Computed values

* monoclinic gallium oxide, defect pair of substitutional Mg on the Ga site and substitutional Mg on the Ga site, charge +1, spin 3/2, on the Ga site with 6 O at a mean 2.00 Å and the Ga site with 6 O at a mean 2.00 Å, about C1 symmetry, nucleus: Ga with 4 O at 1.81 to 1.91 Å, 3.63 Å from the atom with the most spin: r2SCAN on HSE06 geometries (remark: the isotropic part lacks core polarization; in a test radical the isotropic part was over 25% off the all-electron value) A_iso(⁶⁹Ga) -28.0 MHz, Ga-69 dipolar hyperfine constant A_dip (A∥ = A_iso + 2A_dip) 0.68 MHz
* tantalum carbide (space group Fm-3m), free-standing (100) nanofilm (thickness 2.9 nm), 13 atomic layers: r²SCAN density of states at the Fermi level 0.280 states/(eV atom)
* a regular Si-Si bond with added 2 F near the interface of SiO2 on relaxed Si0.5Ge0.5(001), 0.7 Å into the Si0.5Ge0.5 from interface 2: HSE (remark: one site in one model) net magnetic moment (spin only) in charge state +2 0.00 μ_B
* corundum (alumina), P at an interstitial site: r²SCAN (remark: the guest may have taken a host atom's site) nearest-neighbour P–Al distance, charge state -3 2.08 angstrom
* m-zirconia, defect pair of substitutional Ge on the Zr site and substitutional Hf on the Zr site, charge 0: r²SCAN (remark: such values missed their lab check, which had only other elements) initial-state Zr 3d core-level binding energy shift relative to the pristine crystal for an atom 3.3 Å from the defect center 0.06 eV, initial-state Zr 3d core-level binding energy shift relative to the pristine crystal for an atom 3.6 Å from the defect center 0.27 eV, initial-state Zr 3d core-level binding energy shift relative to the pristine crystal for an atom 4.4 Å from the defect center -0.02 eV, initial-state Zr 3d core-level binding energy shift relative to the pristine crystal for an atom 4.6 Å from the defect center -0.20 eV, initial-state Zr 3d core-level binding energy shift relative to the pristine crystal for an atom 5.3 Å from the defect center -0.18 eV
* protonolysis reaction Mo(OH)F5(g) + H2O(g) → Mo(OH)2F4(g) + HF(g): PBE0-D3(BJ)//ωB97X-D3(BJ) (remark: the same calculation in ωB97M-V missed its lab check on activation energies) enthalpy barrier at 298 K with respect to the free reactants on the singlet potential energy surface 47.3 kJ mol⁻¹
* α-quartz SiO2 (space group P3221), N on O's site next to Zr on Si's site, charge +1, atom: O with 1 N at 1.47 Å, 1 Si at 1.67 Å and 1 Zr at 2.66 Å, 1.4 Å from the defect: PBEsol ΔSCF on r2SCAN geometries (remark: such values missed their lab check) O 1s XPS chemical shift relative to the defect-free host 1.18 eV
* H interstitial in the interfacial region of Al2O3 on In-terminated (001) InP, 0.3 Å into the InP from interface 2, the lower cation-terminated (001) face of InP against Al2O3, bonded to 1 O at charge +1, bonded to 1 O at charge -1: TASK (remark: one site in one model; includes a wider rearrangement of the stack; the H stays a proton, with its electrons on the stack's own atoms; not converged with the cell's size; the same calculation in HSE06 missed its lab check) 0/-1 CTL relative to the InP VBM 1.78 eV
* fluorinated monoclinic HfO2(-111), with 18.3 F per nm², C atom (bonded to 3 H, and to Hf of the surface) of intact adsorbed InMe3, coverage 0.76 per nm²: HSE06 ΔSCF on r2SCAN+rVV10 geometries (remark: not checked against measurements; the surface is metastable, as it has a lower form; partly dissociated, with a bond stretched by over 18%; at best metastable, as a reacted form is lower; a bond of the surface opens) C 1s CLS (ref.: C bonded to 3 H and In in InMe3 gas) 0.68 eV
* the aqueous cleavage of the Si-N bond of Si(OSiH3)2(NH2)-NHSiH3 (a cluster model of silicon oxynitride) by H2PO4⁻, 3 further explicit waters, etchant at 1 mol/L, associative path: r2SCAN-D4/SMD//B3LYP-D4 (remark: this method missed its lab check; no saddle was found, so a constrained structure stands in for it) relative Gibbs energy of TS1 (Si-O formation, 25 °C, separated reactants taken as zero) 34.1 kJ mol⁻¹
* RuSi (space group Pm-3m), in tension along [221], other stresses relaxed: RPBE (remark: past the first instability in r2SCAN) true tensile stress σ at ε = 37.5% 19.0 GPa
* amorphous form of InGaZnO4, O atom (bonded to 1 Ga and 3 Zn; 2.92 Å from the defect) at an O vacancy (charge +2; the missing O was bonded to 2 Ga and 1 Zn; nearest metals Zn at 2.1 Å, Ga at 2.4 Å, Zn at 2.9 Å, Ga at 2.9 Å and In at 3.1 Å): r²SCAN (remark: such values missed their lab check; a learned potential made the glass) ¹⁷O quadrupolar coupling constant C_Q -1.53 MHz, quadrupole asymmetry parameter η 0.51
* S/Mo(100) at a coverage of 7.6 atoms/nm², recoil ejection of Mo from the surface, kick along the outward normal to the Mo atom, which has 9 Mo-Mo and 4 Mo-S bonds to the surface and lies 1.25 Å below the highest atom, 0.79 nm² cell at 0 K: r2SCAN molecular dynamics (remark: this method missed its lab check on differences between elements' cohesive energies; it probably has to squeeze past another atom; from the kinematics of one elastic head-on hit from behind, so not a sputtering threshold) minimum incident He ion energy to reach the recoil threshold 53.4 eV, minimum incident Ne ion energy to reach the recoil threshold 14.3 eV, minimum incident Ar ion energy to reach the recoil threshold 9.89 eV, minimum incident Kr ion energy to reach the recoil threshold 8.25 eV, minimum incident Xe ion energy to reach the recoil threshold 8.42 eV, minimum incident electron energy to transfer the threshold recoil energy 282 keV
* Ge diffusion along the Σ7 (21-30)[0001] symmetric tilt grain boundary in hcp Ru: r²SCAN (remark: this method missed its lab check; may depend on the cell's width) E_m of the Ge interstitial/interstitialcy along [4-510] 3.30 eV
* O-deficient antipolar orthorhombic (Pbca) HfO2 with 3.12% of the O sites vacant, uncompensated, clamped to the polar phase's (111) plane at 0% biaxial strain, in its own lowest orientation, Hf32O62 cell: r2SCAN+rVV10 (remark: not checked against measurements) calculated electronic band gap (counting any defect levels) 1.67 eV
* gas-phase dissociative electron attachment e⁻ + BPhCl2 → BCl2⁻ + Ph: PBE0-D3(BJ)//ωB97X-D3(BJ) (remark: not checked against measurements) thermodynamic threshold (T = 0 K) 3.80 eV
* silicon nitride (space group P6_3/m), cleavage along a (10-10) plane decorated with H interstitials, β-Si3N4-type structure, 4.53 H per nm² or 1 per primitive cell of the plane, neutral cell, cut between atomic planes 1.24 Å apart, with Si outermost on both sides, with H in the crystal before cleaving: r²SCAN partial charge on hydrogen from Bader analysis -0.04 e, minimum H-N distance 2.439 angstrom, local magnetic moment on H 0.37 μ_B, out-of-plane expansion at the sheet 0.02 angstrom
* Zn_4 on clean InP(110), unreacted with the surface: GGA-PBEsol (remark: the same calculation in r2SCAN+rVV10 missed its lab check; the heaped form may be barely stable, or a saddle; the flat form isn't level) energy of the non-flat (heaped or upright) geometry referenced to the flat-lying geometry 0.60 eV
* reaction Cu(P(CH3)3)(acac)* → Cu(acac)* + P(CH3)3* on Al-terminated θ-CuAl2(001) precovered with 1.6 acac per nm², 1.83 nm² cell, acac: acetylacetonate: RPBE//rev-vdW-DF2 (remark: the surface itself rearranges; an adsorbed state may be short-lived; it may split as it lands; the saddle has no imaginary mode on a rigid slab) barrier height from the adsorbed reactant to the transition state 0.96 eV
* amorphous Ga-Zn mixed oxide with a molar Ga-to-Zn ratio of 2:1, Ga atom (bonded to 4 O; 3.34 Å from the defect) at an O vacancy holding one H (charge -1; as H on metal; the missing O was bonded to 2 Ga and 1 Zn; nearest metals Ga at 1.8 Å, Ga at 1.9 Å, Ga at 3.1 Å, Ga at 3.1 Å and Zn at 3.3 Å): LAK on r2SCAN geometries (remark: such values missed their lab check; a learned potential made the glass; metals trap two of the electrons) ⁷¹Ga quadrupolar coupling constant C_Q -6.2 MHz
* adsorbate-free Ta(110) surface, ordered monolayer of the thiol C11H24S (R-SH → RS* + ½ H2, R = undecyl), 4.35 molecules per nm², 1 per cell: optB88-vdW on rev-vdW-DF2 geometries (remark: not checked against measurements) SAM formation energy per molecule vs the unfunctionalized surface and gas-phase precursor (negative if exothermic) -3.87 eV
* titanium diboride (space group P6/mmm), AlB2-type structure, in tension along [10-10], other stresses relaxed: RPBE (remark: not checked against measurements) engineering tensile strain at peak stress 15 %
* pristine rutile TiO2(110), C atom (in C2H6In; bonded to 3 H and In; one of 2 alike) of the adsorbed product of the step InMe3 → InMe2* + Me*, coverage 0.87 per nm²: r2SCAN ΔSCF on r2SCAN+rVV10 geometries (remark: its lab check passed, but had no case like this; the product may have lower forms) E_B(C 1s) (adsorbate-free surface E_vac = 0, calibrated to one experimental line) 289.54 eV
* zirconium nitride (space group Fm-3m), substitutional Mo on the Zr site at the coherent (111) twin boundary with the mirror plane on the cation layer: r²SCAN (remark: not checked against measurements; the reference site may not be converged) E_seg at the site nearest the fault plane, negative for binding 0.359 eV, ΔE_seg (most favorable site near the fault, negative = segregation favored) 0.027 eV, Δγ per 1% of sites (dilute random solution estimate) 4.5 mJ/m²